DFT results

formula, functional, energy referenced to the starting point [eV]
"Si: silicon with 1 N and 2 Si added, structure ad9473", PBEsol, -0.50